| Crystal | Symmetry | System | Functional | Remark | E − E(P3m1 order, 17% unlike pairs) [meV/atom] |
|---|---|---|---|---|---|
| GaAlAs2 | P3m1, No. 156 | P3m1 chemical order, 50% hetero-pairs | SCAN | doubtful: it includes the strain energy of another functional's geometry | 1.523 |